[r²SCAN+rVV10] one adsorbed Nb atom on an Mg(0001) substrate: shortest distance to an Mg atom at the most stable adsorption site = 2.80 Å, adsorption height at the most stable site, measured from the clean surface's topmost atom = 1.95 Å, absolute Hirshfeld spin moment of the adatom at its most stable site = 3.78 μ_B